bare Nb(110) surface, ordered monolayer of the carboxylic acid C9H18O2 (R-COOH → RCOO* + ½ H2, R = octyl), 2-molecule cell, 3.72 molecules/nm² by optB88-vdW on rev-vdW-DF2 geometries (remark: not checked against measurements; noisy by about 0.05 eV) -> work function of the unfunctionalized surface 4.70 eV
reaction Rh(CH2CHCHCH2)(Cp)* → Rh(CH2CHCHCH)(Cp)* + H* on Rh(100) by harmonic transition-state theory on optB88-vdW//rev-vdW-DF2 (remark: the same calculation in rev-vdW-DF2 missed its lab check on barriers; an adsorbate's ring lies on the surface, and has nearly left its metal; it probably has a faster way to split) -> log10(k_f/s⁻¹) at 200 °C 5.8, log10(k_f/s⁻¹) at 300 °C 7.1, log10(k_f/s⁻¹) at 400 °C 8.0, lg(k_rev/s⁻¹) at 300 °C, site-normalised, unit coverages 3.7
clean monoclinic HfO2(-111) surface, surface O atom (bonded to 3 Hf, and to Zr of the adsorbate; 0.9 Å below the adsorbate-free surface's top heavy atom) beside the adsorbed product of the step ZrCl4 → ZrCl3* + Cl*, adsorption density 0.76 nm⁻² by r2SCAN ΔSCF on r2SCAN+rVV10 geometries (remark: its lab check passed, but had no case like this; the product may have lower forms) -> E_B(O 1s) (adsorbate-free surface E_vac = 0, calibrated to one experimental line) 535.77 eV, XPS chemical shift of O 1s from the substrate component 0.29 eV, initial-state component of the O 1s binding energy shift with respect to the substrate line 0.26 eV, final-state (screening) contribution to the O 1s binding energy shift from the substrate line 0.03 eV
rutile tin dioxide (space group P42/mnm), tin-site cobalt (Co_Sn), charge -1, spin 2, about D2h symmetry, nucleus: O with 1 Co at 2.01 Å and 2 Sn at 2.05 Å, 2.01 Å from the atom with the most spin, mean of 2 alike by r2SCAN on HSE06 geometries (remark: in a test radical the isotropic part was over 25% off the all-electron value) -> isotropic hyperfine parameter a for ¹⁷O -20.8 MHz, anisotropic ¹⁷O hyperfine coupling constant b (A∥ = a + 2b) -3.18 MHz
amorphous indium zinc oxide with an atomic In:Zn ratio of 1:2, Zn atom (bonded to 3 O at 1.85 to 1.91 Å), non-defective cell, melt-quench realization 7 by r2SCAN with semicore states (remark: such values missed their lab check; a learned potential made the glass) -> ⁶⁷Zn quadrupole coupling C_Q (eQV_zz/h) 56.6 MHz
sinoite (disilicon dinitride oxide), boron–fluorine complex (B_Si–F_O), charge -1, spin 1/2, about C1 symmetry, nucleus: N with 3 Si at 1.69 to 1.91 Å, 1.91 Å from the atom with the most spin by PBEsol on HSE06 geometries (remark: this charge is never the stable one) -> isotropic hyperfine parameter A_iso of ¹⁴N 76.5 MHz, nitrogen-14 anisotropic hyperfine parameter (A∥ − a)/2 4.15 MHz, ¹⁴N quadrupole coupling constant e²qQ/h -2.00 MHz, net spin within the atom's Voronoi cell 0.114 electrons
rhodium aluminide (space group Pm-3m), Mn solute, element-rich limits at μ_i = μ_i(pure element) or where a vacancy formation energy reaches zero, other compounds neglected by DFT-r2SCAN (remark: this method missed its lab check) -> equilibrium activation energy Q for diffusion via Al vacancies in the Rh-rich limit, measured from its lowest-energy site 2.68 eV, Al-rich equilibrium activation enthalpy of diffusion via V_Al, with its most stable site as the zero of energy 5.09 eV
the gas-phase dissociative ionization e⁻ + B(CH2Ph)Cl2 → BCl2⁺ + CH2Ph + 2 e⁻ by CCSD(T)//ωB97X-D3(BJ) (remark: not checked against measurements) -> thermodynamic threshold energy at 0 K 11.32 eV
the reaction SiH3Cl* → SiH2Cl* + H* on Si-terminated Mo3Si(110) precovered with 5.9 I per nm², 1.35 nm² cell by rev-vdW-DF2 (remark: this method missed its lab check on clean surfaces' barriers; the layer rearranges into a higher form than its reference, and a lower one may exist; getting through the layer probably has a higher barrier; it binds differently on the clean surface) -> transition-state destabilisation relative to the clean surface, both energies referenced to the gas (positive = less stable) 1.89 eV
InAl3As4 (space group P-43m), cobalt in an interstitial position (Co_i), ordered phase of the alloy, optimal growth conditions for incorporation, Co chemical potential -0.17 eV relative to its elemental reference by r2SCAN with HSE06 band edges (remark: a lower state may be missing; not checked against measurements) -> defect formation energy at mid-gap 1.92 eV
hydroxylated (101) face of α-cristobalite SiO2 with 4.9 OH nm⁻² present as single silanols, band of the Hf-O stretch of OH bonded to Hf (mixed with the bend of OH bonded to Hf; the 3rd highest in wavenumber of 3 such; 2 modes per cell) at the reacting site before the step Hf-O-H* + InMe3 → Hf-O-InMe2* + CH4 (earlier: HfCl4 binds at O-H and loses Cl as HCl, then H2O replaces the grafted group's Cl with OH, releasing HCl (three times)), simulation cell of 1.6 nm² by r2SCAN+rVV10 (remark: such values missed their lab check in r2SCAN+rVV10) -> lowest harmonic frequency in the band 536 cm-1, maximum harmonic wavenumber among the band's modes 552 cm-1, harmonic vibrational frequency for an electric field normal to the surface 538 cm-1, harmonic frequency ω as probed by a surface-parallel IR field 546 cm-1
amorphous indium zinc oxide with an atomic In:Zn ratio of 2:1, O atom (bonded to 2 In and 2 Zn; 3.10 Å from the defect) at an O vacancy (charge +2; the missing O was bonded to 1 In and 3 Zn; nearest metals Zn at 1.9 Å, Zn at 2.3 Å, Zn at 2.4 Å, In at 2.5 Å and In at 3.3 Å) by HSE06 on r2SCAN geometries (remark: such values missed their lab check; a learned potential made the glass) -> C_Q(¹⁷O) 1.60 MHz
the product complex of the gas-phase ligand exchange MoOCl3 + Al(N(CH3)2)3 → MoO(N(CH3)2)Cl2 + Al(N(CH3)2)2Cl, doublet by ωB97X-D3(BJ) -> ΔS(298 K, 1 bar) relative to separated reactants -232.2 J/(mol K), Mo···N separation in the additional bonding contact between the reactants 2.15 Å, Mo-N Mayer bond order (extra bond between the reactants) 0.61, net Hirshfeld charge on the first reactant moiety -0.21 e, total spin population on the atoms of the first reactant 0.94
interstitial-type O defect near the boundary of non-crystalline ZrO2 on non-crystalline Al2O3, distance to interface 1 = 2.7 Å, in a-ZrO2, local coordination 1 Al + 1 O at q = +2, 3 Al at q = -2 by TASK (remark: one site in one model; one charge is only metastable; the glass itself may hold the carrier; includes a wider rearrangement of the stack; the defect moves or rebonds away from this site; its depth differs with its charge; the same calculation in HSE06 missed its lab check) -> +2/+1 trap level above the valence band edge of amorphous ZrO2 -0.23 eV
beta-gallium oxide (space group C2/m), oxygen-site sulfur (S_O), threefold O site, two Ga_oct nearest neighbors, charge +2, off-center S relaxation by DFT-r2SCAN -> shortest S–O distance among the neighbors of S and of its initial site 1.68 Å, stretching constant k(S–O) for the nearest O among atoms neighboring S or its starting site 17.8 eV/Å², shortest S–Ga distance among the neighbors of S and of its initial site 2.25 Å, stretching constant k(S–Ga) for the nearest Ga among atoms neighboring S or its starting site 9.3 eV/Å², interatomic distance from S to its 2nd nearest Ga among the neighbours of S and of its original site 2.36 Å, S–Ga bond-stretching force constant k (2nd closest Ga among the neighbours of S and of its original site) 5.9 eV/Å²
the reaction Ti(CH3)Cl3* → Ti(CH3)Cl2* + Cl* on Al-terminated γ-TiAl(110) precovered with 6.6 C2H5 per nm², 1.37 nm² cell by RPBE//rev-vdW-DF2 (remark: the barrier may be far too high, as the path may not begin at the reactant's lowest pose; the surface itself rearranges; the layer rearranges into a higher form than its reference, and a lower one may exist; may include a further rebuilding of the surface; the barrier may be far too high, as the top wasn't joined to the reactant; no saddle, as the path falls straight to the products) -> energy of the highest point on the proposed path relative to the gas-phase reactant 3.84 eV